First-principles data

Calculations on ScZnInO4 (space group R3m) with DFT (PBEsol) yield a bulk modulus B0 of 156 GPa.

With DFT (PBE), we obtain for cubic CsPbBr3 (space group Pm-3m) a calculated Eg (direct) of 1.544 eV.

Calculations on WAs2O7 (space group P21/c) (+0.8% biaxial strain in the (010) plane) with DFT-LDA yield a unit cell dimension a of 7.202 Å, a cell length b of 7.285 Å, a lattice constant c of 10.50 Å, a D_calc of 5.413 g/cm^3, a mean nearest-neighbour distance of 1.742 Å and a d_min(As–first shell) of 1.696 Å.

Calculations on SiGe (space group Imm2) with optB86b-vdW yield a formation energy per atom of 0.02 eV per atom.